Simulation summary

Formula & Space group & System & Functional & Remark & ⁹¹Zr hyperfine interaction tensor eigenvalue closest to zero [MHz] & A(⁹¹Zr) principal value (middle in magnitude) [MHz] & ⁹¹Zr hyperfine interaction tensor eigenvalue of greatest magnitude [MHz] \\
\hline
monoclinic O$_2$Zr & P2$_1$/c & oxygen vacancy defect complexed with scandium incorporated on the zirconium sublattice, charge 0, spin 1/2, on the O site with 3 Zr at a mean 2.09 Å, about C1 symmetry, nucleus: Zr with 6 O at 2.04 to 2.26 Å, with the most spin & HSE06 hybrid DFT & hardly checked against measurements for such a metal; much of the isotropic part may be the PAW potential's error; the isotropic part is numerically unsure by about 3 MHz; the orbital term is left out, and may be large; the isotropic part lacks core polarization & -64.6 & -75.2 & -115 \\